Within transition-state theory on optB88-vdW//r2SCAN+rVV10, the reaction Hf(NMe2)4 → C8H23HfN4* + H* (by C-H scission; Hf(NMe2)4 = tetrakis(dimethylamido)hafnium) at a full inhibitor layer of diethyl sulfide (bound by Et2S → C2H5S* + C2H5*; 2.5 per nm²) on Ru (0001), bare (1.57 nm² slab cell, gas phase at 10 Pa) (remark: not checked against measurements; the inhibitors move aside, over an unknown barrier; with estimated vibrations) is found to have an activation energy for reaction out of the adsorbed state from the Arrhenius equation at 250 °C of 1.09 eV, a log10 of the surface reaction rate constant relative to the adsorbed state, k in s⁻¹, T = 250 °C of -1.9, a log10 of the back-reaction rate constant in s⁻¹ at 250 °C of 7.7 and a base-10 logarithm of the reactive sticking coefficient, 250 °C of -11.8.
Within transition-state theory on ωB97M-V//r2SCAN+rVV10, the reaction O-H* + Ta(NMe2)5 → O-Ta(NMe2)4* + HNMe2 (Ta(NMe2)5 = pentakis(dimethylamido)tantalum) at a full inhibitor layer of bis(dimethylamino)dimethylsilane (bound by SiMe2(NMe2)2 + H* → SiC4H12N* + C2H7N; 0.7 per nm²) on methylated amorphous SiO₂ with 2.8 × 10¹⁴ Si-CH₃/cm² and 1.4 × 10¹⁴ OH/cm² (SiOCH model) (1.45 nm² slab cell, gas phase at 10 Pa) (remark: not checked against measurements; from a constrained structure, not a true saddle; one patch of a glass that a learned potential made; the slab may have a lower form; with estimated vibrations) is found to have an activation energy for reaction out of the adsorbed state from the Arrhenius equation at 250 °C of 1.02 eV, a log10 of the surface reaction rate constant relative to the adsorbed state, k in s⁻¹, T = 250 °C of 4.1, a log10 of the back-reaction rate constant in s⁻¹ at 250 °C of 1.5 and a base-10 logarithm of the reactive sticking coefficient, 250 °C of -8.5.
The reaction RuO2(μ-O)2* + H2 → (RuO2(μ-O)2·H2)* (with its H-H bond parted) on amorphous Si3N4 with 4.3 NH2 and 4.3 NH per nm², carrying the product of RuO4 → RuO4* (with new covalent bonds) (1.16 nm² cell, gas at 10 Pa) was studied in transition-state theory on optB88-vdW//r2SCAN+rVV10 (remark: not checked against measurements; a spin crossing wasn't calculated; its edge-sharing tetrahedra may be unusually reactive; one patch of a glass that a learned potential made; the precursor's own reaction is doubtful; the slab has a lower form), where its activation energy for reaction out of the adsorbed state from the Arrhenius equation at 250 °C equals 0.58 eV, its log10 of the surface reaction rate constant relative to the adsorbed state, k in s⁻¹, T = 250 °C equals 4.7, its log10 of the back-reaction rate constant in s⁻¹ at 250 °C equals -8.4 and its base-10 logarithm of the reactive sticking coefficient, 250 °C equals -8.0.
The reaction AlCl3 → AlCl2* + Cl* at a full inhibitor layer of (dimethylamino)trimethylsilane (bound by SiMe3(NMe2) → SiC5H14N* + ½ H2; 2.0 per nm²), less one molecule per cell, on W (110), bare (1.48 nm² slab cell, gas phase at 10 Pa) was studied in transition-state theory on rev-vdW-DF2//r2SCAN+rVV10 (remark: not checked against measurements; with estimated vibrations), where its activation energy for reaction out of the adsorbed state from the Arrhenius equation at 250 °C equals 0.12 eV, its log10 of the surface reaction rate constant relative to the adsorbed state, k in s⁻¹, T = 250 °C equals 11.9, its log10 of the back-reaction rate constant in s⁻¹ at 250 °C equals 12.2 and its log10 of the forward rate per site in s⁻¹ at 250 °C, ignoring the reverse reaction equals 4.3.
The reaction O-H* + ZnEt2 → O-ZnEt* + C2H6 (ZnEt2 = diethylzinc) on a-Al₂O₃ (7.2 OH/nm²) (1.11 nm² slab cell, gas phase at 10 Pa) was studied in transition-state theory on ωB97M-V//r2SCAN+rVV10 (remark: r2SCAN+rVV10 missed its lab check on sticking probabilities; one patch of a glass that a learned potential made; the slab has a lower form), where its activation energy for reaction out of the adsorbed state from the Arrhenius equation at 250 °C equals 0.50 eV, its log10 of the surface reaction rate constant relative to the adsorbed state, k in s⁻¹, T = 250 °C equals 7.2, its log10 of the back-reaction rate constant in s⁻¹ at 250 °C equals -4.4 and its base-10 logarithm of the reactive sticking coefficient, 250 °C equals -0.2.
The reaction Hf(NMe2)4 → C8H23HfN4* + H* (by C-H scission; Hf(NMe2)4 = tetrakis(dimethylamido)hafnium) at a full inhibitor layer of butanethiol (bound by BuSH → C4H9S* + ½ H2; 6.1 per nm²), less one molecule per cell, on Cu (111), bare (1.48 nm² slab cell, gas phase at 10 Pa) was studied in transition-state theory on optB88-vdW//r2SCAN+rVV10 (remark: not checked against measurements; a higher saddle may lie on the way; with estimated vibrations), where its activation energy for reaction out of the adsorbed state from the Arrhenius equation at 250 °C equals 2.82 eV, its log10 of the surface reaction rate constant relative to the adsorbed state, k in s⁻¹, T = 250 °C equals -17.3 and its base-10 logarithm of the reactive sticking coefficient, 250 °C equals -28.5.